formula  symmetry  system  functional  mean atomic volume [Å^3/atom]
monoclinic Ge2BiSbSe6  Cm  -  PET-MAD-S 1.6 (machine-learned potential)  25.4
monoclinic cadmium zinc telluride Cd3Zn2Te5  Cm  biaxially strained by -0.8% in the (100) plane  DFT (r2SCAN)  32.1
rhombohedral tin sulfide SnS2  R-3m  at p = 3 GPa  DFT (LDA)  20.4
orthorhombic cadmium tin antimonide CdSnSb2  Pmm2  -  DFT (r2SCAN)  35.0
hexagonal SnSSe  P63mc  -  PET-OMat-S+D3(BJ) (machine-learned potential)  24.2
orthorhombic Cd4SSe2Te  Amm2  at p = 8 GPa  DFT (r2SCAN)  26.0
orthorhombic scandium iron telluride Sc7Fe2Te2  Imm2  -  DFT-PBEsol  20.4
orthorhombic intermetallic FePt2Zn  Pmmm  parallel spins  DFT (r2SCAN)  14.1